DFT results

| Compound | Space group | System | Method | Remark | Result |
|---|---|---|---|---|---|
| Ga3P2Sb | #156 | neutral phosphorus vacancy (V_P) (site 2 of 2), 24-atom cell | PBEsol | - | mean density of states in a window of roughly ±0.4 eV centred on E_F 0.141 states/eV per atom |
| VSn2PtS8 | P2 | sheet, 2 layers | PBE+D3(BJ) | doubtful: the cells may differ in a second way, such as a distortion that only some of them made, so their differences needn't come from the stated change | work function φ 5.83 eV |
| ordered W0.5Mo0.5STe | #156 | selenium at the sulfur position (Se_S) (next to 3 W), 1 in 8 | HSE06@PBE | - | calculated largest energy gap near the Fermi level 0.844 eV; calculated occupied-unoccupied gap 0.844 eV |
| ScInF6 | #148 | (10-10) surface, 8.1 Å film | PBE | doubtful: the cells may differ in a second way, such as a distortion that only some of them made, so their differences needn't come from the stated change | EA 5.07 eV |
| Pb6S5Se | P2/m | (110) surface, 7.4 Å film | BLYP | - | ionization energy 4.68 eV |
| Bi3SbSeTe5 | #8 | - | PBEsol | - | atomic volume 32.2 Å^3/atom |
| Hf2Sn6PS15 | C2/m | middle pair | PBE | - | total spin moment m_s of the cell 2 μ_B; maximum atom-resolved spin moment 0.324 μ_B; pairwise interaction energy ΔE_int (positive = repulsive) -0.059 eV |
| Li2HCl | #166 | (10-10) surface, 5.8 Å film | MACE-MPA-0 (machine-learned potential) | - | surface formation energy 0.18 J m-2 |
| fcc platinum | - | palladium at a substitutional site (Pd_Pt), 1 in 27 | LDA | - | mean density of states in a window of roughly ±0.4 eV centred on E_F 1.515 states/eV per atom |
| ordered W0.5Mo0.5S0.5Se1.5 | #156 | - | HSE06@PBE | - | calculated largest energy gap near the Fermi level 1.303 eV; calculated occupied-unoccupied gap 1.303 eV |
| ordered Mg0.25Zn0.75GeO3 | #5 | - | LDA | doubtful | m_h* (harmonic average over directions) 2.362 m_0 |
| FeCo4 | I4/mmm | (110) surface, 5.2 Å film | PBEsol | - | net magnetization 1.93 μB per atom |
| Ga4AlN5 | I-4 | Se substituting for N (next to 4 Ga), 1 in 15 | PBE+D3(BJ) | doubtful: it includes the strain energy of another functional's geometry | substitutional energy 2.80 eV |
| ordered W0.5Mo0.5P1.5As0.5 | #8 | - | AM05 | - | mean density of states in a window of roughly ±0.4 eV centred on E_F 0.359 states/eV per atom |
| AlNO4 | #4 | (100) surface, 11.6 Å film | LDA | doubtful: it includes the strain energy of another functional's geometry | surface formation energy -0.48 J m-2 |
| ordered In0.5Ga0.5Sb | #156 | (11-20) surface, 4.4 Å film | LDA | - | ionization energy 5.13 eV |
| lithium chloride (LiCl) | #71 | neutral chlorine vacancy (V_Cl), under -2% of biaxial strain in the (110) plane, 32-atom cell | PBEsol+D3(BJ) | - | total spin moment m_s of the cell 1 μ_B; maximum atom-resolved spin moment 0.016 μ_B |
| ordered In0.5Al0.5GaO3 | #8 | - | HSE06@PBE | - | calculated largest energy gap near the Fermi level 3.657 eV; calculated occupied-unoccupied gap 3.657 eV |
| Mo4SSeTe6 | Pm | Sb substituting for Te (site 1 of 6), 16.7% Sb | vdW-DF-cx | - | calculated largest energy gap near the Fermi level 0.244 eV; calculated occupied-unoccupied gap 0.000 eV |
| cadmium tin diphosphide (CdSnP2) | #160 | (11-20) surface, 6.3 Å film | PBE | - | avg. NN distance r_NN 2.503 Å; slab thickness between the outermost nuclei 4.891 Å; separation of the closest pair of atoms 2.432 Å |
| Zn2CdS3 | #36 | (100) surface, 11.9 Å film | r2SCAN | - | EA 3.80 eV |
| galena (lead monosulfide) | #225 | (001) surface, 5.9 Å film | LDA | doubtful: it includes the strain energy of another functional's geometry | surface formation energy 0.25 J m-2 |
| hcp Ru | P63/mmc | (11-20) surface, 8.2 Å film | EAM (force field) | - | surface formation energy 3.16 J m-2 |
| niobium monophosphide (NbP) | #109 | (110) surface, 8.2 Å film | PBEsol | - | surface formation energy 2.49 J m-2 |
| barium carbonate (BaCO3) | #160 | (11-20) surface, 5.4 Å film | HSE06@PBE | - | ionization energy 6.69 eV |
| LuIn3 | #221 | zirconium at the lutetium position (Zr_Lu), 1 in 8 | PBEsol | - | mean density of states in a window of roughly ±0.4 eV centred on E_F 0.375 states/eV per atom |
| aluminium orthophosphate (AlPO4) | #4 | (001) surface, 9.0 Å film | PBE | - | surface formation energy 0.89 J m-2 |
| Sn3SSe5 | #8 | - | LDA | doubtful: it includes the strain energy of another functional's geometry | enthalpy of formation -0.34 eV/atom |
| AlBN2 | Pmc21 | Pb substituting for Al, 1 in 8 | PBE+D3(BJ) | - | calculated largest energy gap near the Fermi level 1.974 eV; calculated occupied-unoccupied gap 0.073 eV |
| W3GeSi5 | #44 | (010) surface, 9.8 Å film | PBE | - | work function φ 4.86 eV |
| TiGeSi | F222 | - | PBE | - | atomic volume 15.2 Å^3/atom |
| Hf2PSe2Cl | - | sheet | PBEsol | doubtful | work function φ 5.11 eV |